{"formula": "trigonal calcium perrhenate (CaRe2O8)", "sg": "P-3m1", "xc": "PET-OMat-S+D3(BJ) (machine-learned potential)", "elastic stiffness coefficient c44 [GPa]": 28.78, "νH": 0.187}
{"formula": "tetragonal InAl2P3", "sg": "I-4m2", "case": "P = 2 GPa", "xc": "GFN1-xTB (tight binding)", "mean atomic volume [A^3/atom]": 22.5}
{"formula": "CuC2As3", "sg": "Cmcm", "xc": "rVV10", "remark": "without LO-TO splitting", "top zone-centre optical mode [1/cm]": 900}
{"formula": "Be2SSe", "sg": "I-42d", "case": "-0.8% uniaxial strain along [100]", "xc": "HSE06", "theoretical band gap Eg [eV]": 3.68}
{"formula": "hexagonal Pd2Ni3In3", "sg": "P-62m", "xc": "PBEsol", "N(E) within ~0.2 eV of EF [states/eV per atom]": 0.501}
{"formula": "monoclinic V5Ni", "sg": "P2/m", "case": "(001) in-plane biaxial strain of +1.5%, no out-of-plane cell relaxation", "xc": "HISS", "N(E) within ~0.2 eV of EF [states/eV per atom]": 0.769}
{"formula": "trigonal Al3N2P", "sg": "P3m1", "xc": "rev-vdW-DF2", "bulk elastic modulus [GPa]": 124}
{"formula": "cubic SrCaZnGa", "sg": "F-43m", "xc": "PBEsol", "mean atomic volume [A^3/atom]": 25.8}
{"formula": "Sc6AsPS4", "sg": "C2/m", "xc": "PET-MAD-S 1.6 (machine-learned potential)", "mean atomic volume [A^3/atom]": 18.4}
{"formula": "RuNi3Si8", "sg": "Pm-3m", "case": "+0.8% biaxial strain in the (001) plane", "xc": "PBEsol", "ab-plane electron-phonon resistivity at room temperature [μΩ cm]": 12.72, "ρph(300 K) along c [μΩ cm]": 13.38, "λ": 0.238, "electron mean free path (EMFP) at room temperature [nm]": 16.52}
{"formula": "Cu2ZnSiS4", "sg": "Pmn21", "case": "+1.5% biaxial strain in the (001) plane, other dimensions held", "xc": "PET-MAD-S 1.6 (machine-learned potential)", "strain-induced change in total energy [meV atom⁻¹]": 4.580, "average in-plane stress (tensile positive) [GPa]": 2.643}
{"formula": "alpha-germanium(IV) nitride", "case": "uniaxial strain ε = -1.2% along [11-20]", "xc": "PBEsol", "strain-induced change in total energy [meV atom⁻¹]": 1.338, "stress along the uniaxial loading direction (positive for tension) [GPa]": -2.789}